Simulation summary

With PBEsol, we obtain for MnFePdCo in P4mm a density of 9.091 g/cm³, a mean distance to the nearest neighbour of 2.491 Å, a lattice constant a of 2.825 Å, a lattice constant c of 6.322 Å and a mean distance from the Co site to its 12 nearest neighbours of 2.576 Å.
With PBEsol, we obtain for TiTaO4 in Cmmm a density of 7.282 g/cm³, a mean distance to the nearest neighbour of 1.999 Å, a lattice constant a of 6.624 Å, a lattice constant b of 6.752 Å, a lattice constant c of 2.986 Å and a mean distance from the Ta site to its 6 nearest neighbours of 2.013 Å.
Calculations on TaWSe2Te2 in P3m1 with PBE+D3(BJ) yield a density of 9.520 g/cm³, a mean distance to the nearest neighbour of 2.650 Å, a lattice constant a of 3.433 Å, a lattice constant c of 26.58 Å and a mean distance from the Ta site to its 6 nearest neighbours of 2.728 Å.
Calculations on Cd2Si2Sb3I3 in Cm with rev-vdW-DF2 yield a density of 5.784 g/cm³, a mean distance to the nearest neighbour of 2.818 Å, a lattice constant b of 4.050 Å, a lattice constant c of 6.912 Å, a β of the conventional cell of 94.88 ° and a mean distance from the Sb site to its first shell of neighbours of 2.875 Å.
With PBE, we obtain for geversite (platinum diantimonide) a density of 10.37 g/cm³, a mean distance to the nearest neighbour of 2.715 Å, a lattice constant a of 6.550 Å and a mean distance from the Pt site to its 6 nearest neighbours of 2.715 Å. As measured, it has a density of 10.964 g/cm³ (300 K) and a = 6.44 Å (pyrite type).
Calculations on GeBi3SbSe7 in P3m1 with rVV10 yield a density of 6.669 g/cm³, a mean distance to the nearest neighbour of 2.911 Å, a lattice constant a of 4.181 Å, a lattice constant c of 22.60 Å and a mean distance from the Se site to its first shell of neighbours of 2.982 Å.
Calculations on SnZn2S3 in I4/mmm with PBE yield a density of 4.894 g/cm³, a mean distance to the nearest neighbour of 2.527 Å, a lattice constant a of 3.859 Å, a lattice constant c of 15.76 Å and a mean distance from the Zn site to its 6 nearest neighbours of 2.675 Å.
With rev-vdW-DF2, we obtain for BaSnO2 in P4mm a density of 6.470 g/cm³, a mean distance to the nearest neighbour of 2.354 Å, a lattice constant a of 4.318 Å, a lattice constant c of 3.965 Å and a mean distance from the Ba site to its 4 nearest neighbours of 2.690 Å.